Computed values

In5GaP4As2 (space group P3m1) by DFT-HSE06 => effective mass of electrons 0.08 m0
Hg₆S₅Se (space group Pmm2) by DFT-PBEsol => average volume per atom 25.9 Å^3/atom
K2PtH4 (space group I4/mmm) by DFT-HSE06 => theoretical E_g 3.73 eV
Rb₂AcYSe₄ (space group P2/m) by DFT-PBEsol (remark: without LO-TO splitting) => highest Γ-point phonon frequency 175 1/cm
HfRu₃N₄ (space group Pm3̄m) by PET-OMat-S (machine-learned potential) => average volume per atom 10.4 Å^3/atom
θ-Al₂O₃ (space group C2/m) by DFT-r2SCAN => shortest center-to-vertex distance in the Al coordination polyhedron 1.754 Å, maximum distance from Al to its first-shell neighbors 1.999 Å
WNbGeSi₃ (space group Cm) by DFT-PBEsol (remark: without LO-TO splitting) => highest Γ-point phonon frequency 385 1/cm
MnIrCoGe (space group F-43m), at 3 GPa by SCAN => average DOS within approximately ±0.2 eV of the Fermi level 0.248 states/eV per atom, ⟨v_F⟩ 5.935 10⁵ m/s, spin polarisation in the vicinity of the Fermi level 91.15 %, maximum spin magnetic moment on a single atom 3.462 μ_B